DFT results

- C2SiTi (R3m): DFT-HSE06 computed direct gap E_g,dir 2.238 eV
- Mg2Pb (Fm-3m), at 1.5 GPa: GW (G0W0@PBE) computed direct gap E_g,dir 0.951 eV
- ordered MoS1.5Se0.5, isolated sheet, in-plane ε_xx = ε_yy = -1.2%: HSE06@PBE computed direct gap E_g,dir 2.207 eV
- GeSi2O6 (C222), -2.25% uniaxial strain along [001], other dimensions held: HSE06@PBE computed direct gap E_g,dir 6.744 eV